Calculated properties

MnGdSi (space group P4/nmm); r²SCAN; Gd 5d PDOS per atom integrated over occupied states: 2.3; band center ε_5d − E$_F$ of occupied Gd states: -2.25 eV; Gd 4f PDOS per atom integrated over occupied states: 7.0; band center ε_4f − E$_F$ of occupied Gd states: -5.35 eV; Mn 3d PDOS per atom integrated over occupied states: 5.6; band center ε_3d − E$_F$ of occupied Mn states: -3.28 eV